First-principles data

[DD-PBE0 on HSE06 geometries] baddeleyite-type HfO2, (W_Hf–Al_Hf) defect complex, charge -2, spin 3/2, about C1 symmetry, nucleus: Hf with 7 O at 2.03 to 2.27 Å, 3.12 Å from the atom with the most spin: net unpaired spin inside the atomic Voronoi polyhedron = 0.009 electrons
[DD-PBE0 on HSE06 geometries] HfZrO4 in Pc, Ta on Hf's site, polar orthorhombic phase, Hf and Zr in alternate (001) planes, charge 0, spin 1/2, about C1 symmetry, nucleus: Zr with 7 O at 2.04 to 2.26 Å, 3.92 Å from the atom with the most spin: net unpaired spin inside the atomic Voronoi polyhedron = 0.010 electrons
[r2SCAN on HSE06 geometries] rutile O2Ti in P4_2/mnm, Tc_Ti, charge 0, spin 3/2, about D2h symmetry, nucleus: Tc with 6 O at 1.99 to 2.00 Å, part of the defect and with the most spin: net unpaired spin inside the atomic Voronoi polyhedron = 2.232 electrons
[PBEsol on HSE06 geometries] C-type O3Y2, (H_i–F_O) defect complex, charge -1, spin 1/2, about C1 symmetry, nucleus: Y with 6 O at 2.24 to 2.38 Å, 3.66 Å from the atom with the most spin: net unpaired spin inside the atomic Voronoi polyhedron = 0.131 electrons